First-principles data

Ni9HfSc2 in P63/mmc was studied in r²SCAN, where its avg. Bader vol. (Sc) equals 10.4 Å3, its avg. Bader vol. (Hf) equals 14.0 Å3 and its avg. Bader vol. (Ni) equals 13.2 Å3. BaFeIrO6 in P312 was studied in r2SCAN+U, where its net magnetization equals 0.0 μB/atom. NpCoKCl6 in P312 was studied in HSE, where its calculated energy band gap equals 2.7 eV. Within r2SCAN+rVV10, AuFrI3 in I4/mmm is found to have a principal component of the electric field gradient at the francium site of 0.48 ×10²¹ V/m² and a ηQ(Fr) of 0.00. C12H12F12 in P-1 was studied in r2SCAN+rVV10, where its E_above_hull equals 225 meV per atom, its cohesive energy of the solid equals 4.54 eV atom⁻¹ and its density ρ equals 1.96 g cm⁻³. Within r²SCAN, Al4AgSc5 in P4/mmm is found to have a 3d-projected local density of states at the Fermi level per eV per scandium atom of 0.89, a 4d-projected local density of states at the Fermi level per eV per silver atom of 0.19 and a 3p-projected local density of states at the Fermi level per eV per aluminum atom of 0.19. Ir6CoMn in P4/mmm was studied in r²SCAN, where its rigidity modulus equals 180 GPa, its Young modulus equals 449 GPa, its Poisson ratio equals 0.25, its density ρ equals 19.1 g cm⁻³, its bulk modulus (K) equals 300 GPa and its A^U equals 0.33. Within r²SCAN, Ga4CoCa in Pmma is found to have a K0 of 80 GPa. Within r2SCAN+rVV10, SrMgCdCl6 in P-31c is found to have an average volume per atom of 26 Å³ per atom. Within r2SCAN+rVV10, Np2PaRb3S6 in C2/m is found to have a DOS at EF with SOC of 0.42 per eV per atom. Al4PtIrBa2 in Amm2 was studied in r²SCAN, where its avg. Bader vol. (Ba) equals 29.1 Å3, its avg. Bader vol. (Ir) equals 40.9 Å3, its avg. Bader vol. (Pt) equals 39.0 Å3 and its avg. Bader vol. (Al) equals 14.0 Å3. Cu3Cr4(PO4)6 in P-1 was studied in r2SCAN+U, where its O 2p orbital occupancy per atom equals 5.1 and its centre of gravity of the occupied O 2p states with respect to the top of the valence band equals -3.86 eV.